| Compound | Case | Functional | Remark | Log10 of the uptake rate on Ru(0001) over that on SiO2 (150 °C) | Log10 of the uptake rate on Ru(0001) over that on SiO2 (250 °C) | Log10 of the uptake rate on Ru(0001) over that on SiO2 (350 °C) |
|---|---|---|---|---|---|---|
| bare Ru(0001) versus amorphous SiO2 with 4.1 OH per nm² | initial uptake of bis(cyclopentadienyl)ruthenium after the inhibitor butanal (100 Pa; a full layer wherever it stays), precursor at 10 Pa | transition-state theory on r2SCAN+rVV10 (no better than guessing on published processes) | this method missed its lab check on sticking probabilities; first steps on ideal surfaces, not a film's selectivity; one patch of a glass that a learned potential made; the slab has a lower form; this approach missed its lab check on selectivity; uptake on Ru(0001) may be too high | 1.9 | 0.6 | -0.2 |